Simulation summary

According to PBEsol, triclinic Br1 Cl3 Cs1 O1 V1 in P1 (-1% equibiaxial strain in (100)) has a strain energy per atom of 0.240 meV per atom and an average in-plane normal stress (+ tensile, − compressive) of -0.153 GPa. According to LDA+U, ilmenite-type zinc metatitanate (+1.2% equibiaxial strain in (0001)) has a strain energy per atom of 3.851 meV per atom and an average in-plane normal stress (+ tensile, − compressive) of 5.053 GPa. According to SevenNet-l3i5 (machine-learned potential), monoclinic Cd1 Pb2 S2 Se1 in Cm (+1% equibiaxial strain in (001)) has a strain energy per atom of 0.986 meV per atom and an average in-plane normal stress (+ tensile, − compressive) of 0.573 GPa. At the PET-OMat-S+D3(BJ) (machine-learned potential) level, monoclinic ZrS3 (zirconium trisulphide) in P21/m ((001)-plane biaxial strain: -3.6%, cell clamped out of plane) shows a strain energy per atom of 26.21 meV per atom and an average in-plane normal stress (+ tensile, − compressive) of -6.225 GPa. At the PBEsol level, tetragonal Na1 Rb1 S1 in P4/nmm ([001] axis strained uniaxially by -0.5%) shows a strain energy per atom of 0.072 meV per atom and a uniaxial stress (+ tensile, − compressive) of -0.122 GPa. At the LDA level, rhombohedral Cd1 Ga1 Sb1 Te1 in R3m (+0.75% equibiaxial strain in (0001)) shows a strain energy per atom of 1.006 meV per atom and an average in-plane normal stress (+ tensile, − compressive) of 0.705 GPa. According to PET-OMat-S (machine-learned potential), rhombohedral Al5 As2 P3 in R3m (-1.2% equibiaxial strain in (0001)) has a strain energy per atom of 3.465 meV per atom and an average in-plane normal stress (+ tensile, − compressive) of -2.136 GPa. According to LDA+SOC, Al2AsSb in P3m1 (-1% biaxial strain in the (0001) plane) has a strain energy per atom of 2.320 meV per atom and an average in-plane normal stress (+ tensile, − compressive) of -1.427 GPa.